DFT (PBE) run on B1 tantalum carbide, neutral C interstitial, 32-atom cell finished: largest host-atom relaxation distance = 0.348 angstrom